formula; space group; system; method; remark; CBM depth below vacuum [eV]; experimental value
Fr2NaFeCl6; #225; (110) facet, 11.0-Å-thick slab; HSE; -; 4.77; -
CsAuF6 (cesium hexafluoroaurate); #148; (11-20) facet, 11.9-Å-thick slab; HSE; -; 5.75; -
Cs2AgAuCl6; I4/mmm; (100) surface, 10.8 Å film; GGA-PBEsol; -; 5.23; -
InCrS3; -; P substituting for S (next to 1 Cr and 2 In) in a sheet, 1 in 12; vdW-DF-C09; doubtful; 5.83; -
ordered Cd0.2Hg0.4Zn0.4Se; #119; (100) facet, 6.3-Å-thick slab; GGA-PBEsol; -; 4.31; -
CaCu2GeSe4; #121; (100) facet, 9.1-Å-thick slab; r²SCAN; -; 3.81; -
LuBiO4; #13; (001) facet, 8.1-Å-thick slab; GGA-PBEsol; -; 6.39; -
KNOF2; #62; (100) facet, 3.4-Å-thick slab; HSE; -; 2.12; -
BaSbAsO6; #149; (11-20) facet, 7.7-Å-thick slab; GGA-PBEsol; -; 4.57; -
VSnS4; #13; isolated sheet, 2 monolayers; rVV10; -; 6.05; -
NaAlF4 (sodium tetrafluoroaluminate); #63; (110) facet, 7.1-Å-thick slab; HSE; -; 1.33; -
LiBaBi; #194; (11-20) facet, 12.4-Å-thick slab; sX-LDA; -; 3.13; -
Al6PAs5; #5; (100) facet, 6.0-Å-thick slab; DFT-LDA; -; 5.25; -
TaWReS6; #8; isolated sheet, 1 monolayer; rVV10; -; 4.61; -
CdS (cadmium sulfide); #59; (010) facet, 19.1-Å-thick slab; DFT-LDA; -; 4.86; CdS (wurtzite, P63mc): electron affinity 4.73 eV
Nb2Sn3S7Se3; #8; isolated sheet, 2 monolayers; HISS; doubtful: this k-mesh is coarse for a metal; 5.48; -